Calculated properties

We ran HSE06 with 35% exact exchange on FeIn2GaTe4 (space group C2) (share: 35) and found that its HSE06 gap at a Fock exchange fraction of 35% is 0.61 eV.